DFT results

crystal  space group  theory  result
Ba2AuZn3  Fmmm  r²SCAN  field gradient Vzz (Au) 30.0 ×10²¹ V/m²; field gradient's asymmetry (Au) 0.09; quadrupole coupling size (Au) 396 MHz; highest NQR line (Au) 198 MHz
CaAuZnAl2  Imm2  r²SCAN  field gradient Vzz (Au) -10.5 ×10²¹ V/m²; field gradient's asymmetry (Au) 0.57
Ga<sub>3</sub>AuPd<sub>4</sub>Sr<sub>2</sub>  P-4m2, no. 115  r²SCAN  field gradient Vzz (Au) 6.17 ×10²¹ V/m²; field gradient's asymmetry (Au) 0.00
AuPtZr<sub>4</sub>  P4/mcc, no. 124  r²SCAN  field gradient Vzz (Pt) -8.68 ×10²¹ V/m²; field gradient's asymmetry (Pt) 0.00
IrCa<sub>2</sub>BaO<sub>5</sub>  Immm, no. 71  r²SCAN  field gradient Vzz (Ir) 13.6 ×10²¹ V/m²; field gradient's asymmetry (Ir) 0.13; quadrupole coupling size (Ir) 268 MHz; highest NQR line (Ir) 135 MHz
C<sub>7</sub>H<sub>8</sub>AuBrN<sub>2</sub>  P-1, no. 2  r2SCAN+rVV10  field gradient Vzz (Au) -61.3 ×10²¹ V/m²; field gradient's asymmetry (Au) 0.13; quadrupole coupling size (Au) 811 MHz; highest NQR line (Au) 407 MHz
Zn<sub>8</sub>Au<sub>6</sub>Pd  R-3, no. 148  r²SCAN  field gradient Vzz (Au) 10.7 ×10²¹ V/m²; field gradient's asymmetry (Au) 0.86
Ni2AuZn8  C2/m  r²SCAN  field gradient Vzz (Au) -10.2 ×10²¹ V/m²; field gradient's asymmetry (Au) 0.05
ScZr2Pt  Immm  r²SCAN  field gradient Vzz (Pt) 18.4 ×10²¹ V/m²; field gradient's asymmetry (Pt) 0.11
Au4Sn3  I-43d  r²SCAN  field gradient Vzz (Au) 4.67 ×10²¹ V/m²; field gradient's asymmetry (Au) 0.00; quadrupole coupling size (Au) 61.7 MHz; highest NQR line (Au) 30.9 MHz
Au<sub>2</sub>SiTe<sub>3</sub>  Imm2, no. 44  r2SCAN+rVV10  field gradient Vzz (Au) 4.41 ×10²¹ V/m²; field gradient's asymmetry (Au) 0.36; quadrupole coupling size (Au) 58.3 MHz; highest NQR line (Au) 29.7 MHz
AuBr6InTl2  P1, no. 1  r2SCAN+rVV10  field gradient Vzz (Au) -33.3 ×10²¹ V/m²; field gradient's asymmetry (Au) 0.28; quadrupole coupling size (Au) 440 MHz; highest NQR line (Au) 223 MHz
VHgAg<sub>3</sub>O<sub>4</sub>  P1, no. 1  r2SCAN+U  field gradient Vzz (Hg) -18.4 ×10²¹ V/m²; field gradient's asymmetry (Hg) 0.21; quadrupole coupling size (Hg) 172 MHz; highest NQR line (Hg) 86.6 MHz
IrNi<sub>2</sub>Ta  Cmcm, no. 63  r²SCAN  field gradient Vzz (Ir) 12.8 ×10²¹ V/m²; field gradient's asymmetry (Ir) 0.85; quadrupole coupling size (Ir) 253 MHz; highest NQR line (Ir) 141 MHz
Os<sub>2</sub>LaSi<sub>2</sub>  I4/mmm, no. 139  r²SCAN  field gradient Vzz (Os) 20.2 ×10²¹ V/m²; field gradient's asymmetry (Os) 0.00
AuPd<sub>2</sub>RhSc<sub>4</sub>  R-3m, no. 166  r²SCAN  field gradient Vzz (Au) -0.39 ×10²¹ V/m²; field gradient's asymmetry (Au) 0.00; quadrupole coupling size (Au) 5.17 MHz; highest NQR line (Au) 2.59 MHz
Mo<sub>3</sub>GaTe<sub>3</sub>  P6<sub>3</sub>/m, no. 176  r2SCAN+rVV10  field gradient Vzz (Ga) -0.78 ×10²¹ V/m²; quadrupole coupling size (Ga) 3.23 MHz; highest NQR line (Ga) 1.61 MHz
IrNiTa<sub>2</sub>  I4/mmm, no. 139  r²SCAN  field gradient Vzz (Ta) 0.93 ×10²¹ V/m²; quadrupole coupling size (Ta) 71.1 MHz; highest NQR line (Ta) 15.2 MHz
IrRh<sub>2</sub>Nb  P4/mmm, no. 123  r²SCAN  field gradient Vzz (Ir) -6.25 ×10²¹ V/m²; field gradient's asymmetry (Ir) 0.00; quadrupole coupling size (Ir) 123 MHz; highest NQR line (Ir) 61.7 MHz
Pt<sub>2</sub>YGe<sub>2</sub>  C2/m, no. 12  r²SCAN  field gradient Vzz (Pt) 4.33 ×10²¹ V/m²; field gradient's asymmetry (Pt) 0.04
Mg3Ir3Zn2B  P-62m  r²SCAN  field gradient Vzz (B) -0.19 ×10²¹ V/m²
Cd<sub>4</sub>Pt<sub>2</sub>Sr  P4<sub>2</sub>/mnm, no. 136  r²SCAN  field gradient Vzz (Pt) 21.4 ×10²¹ V/m²; field gradient's asymmetry (Pt) 0.31
SnHgLi<sub>6</sub>  R-3m, no. 166  r²SCAN  field gradient Vzz (Hg) 8.95 ×10²¹ V/m²; field gradient's asymmetry (Hg) 0.00; quadrupole coupling size (Hg) 83.8 MHz; highest NQR line (Hg) 41.9 MHz
Au<sub>6</sub>Rb<sub>4</sub>Se<sub>3</sub>S<sub>2</sub>  P31m, no. 157  r2SCAN+rVV10  field gradient Vzz (Au) -48.9 ×10²¹ V/m²; field gradient's asymmetry (Au) 0.10; quadrupole coupling size (Au) 647 MHz; highest NQR line (Au) 324 MHz
ZnIrNi<sub>2</sub>B  P4/mmm, no. 123  r²SCAN  field gradient Vzz (Ir) -27.4 ×10²¹ V/m²; field gradient's asymmetry (Ir) 0.00
MnHgIO<sub>6</sub>  C2, no. 5  r²SCAN  field gradient Vzz (Hg) 8.62 ×10²¹ V/m²; field gradient's asymmetry (Hg) 0.63; quadrupole coupling size (Hg) 80.7 MHz; highest NQR line (Hg) 42.9 MHz; field gradient's asymmetry (Mn) 0.60
K6Au2HgO  C2/m  r²SCAN  field gradient Vzz (Au) -10.8 ×10²¹ V/m²; field gradient's asymmetry (Au) 0.51; quadrupole coupling size (Au) 143 MHz; highest NQR line (Au) 74.7 MHz; field gradient Vzz (Hg) -20.9 ×10²¹ V/m²; field gradient's asymmetry (Hg) 0.35
IrNi<sub>2</sub>Zr<sub>5</sub>  I4/mcm, no. 140  r²SCAN  field gradient Vzz (Ir) -7.58 ×10²¹ V/m²; field gradient's asymmetry (Ir) 0.00
AuAgZr<sub>6</sub>  I4/mmm, no. 139  r²SCAN  field gradient Vzz (Au) -17.0 ×10²¹ V/m²; field gradient's asymmetry (Au) 0.00; quadrupole coupling size (Au) 224 MHz; highest NQR line (Au) 112 MHz
In<sub>3</sub>Au<sub>2</sub>Sc<sub>3</sub>  P-62m, no. 189  r²SCAN  field gradient Vzz (Au) 7.37 ×10²¹ V/m²; field gradient's asymmetry (Au) 0.00
UAuPb<sub>2</sub>S<sub>5</sub>  Cmc2<sub>1</sub>, no. 36  r2SCAN+rVV10  field gradient Vzz (Au) -21.9 ×10²¹ V/m²; field gradient's asymmetry (Au) 0.77; quadrupole coupling size (Au) 290 MHz; highest NQR line (Au) 159 MHz
Ga<sub>3</sub>Ir<sub>2</sub>Ni<sub>3</sub>  Cmmm, no. 65  r²SCAN  field gradient Vzz (Ir) -13.6 ×10²¹ V/m²; field gradient's asymmetry (Ir) 0.24; quadrupole coupling size (Ir) 268 MHz; highest NQR line (Ir) 135 MHz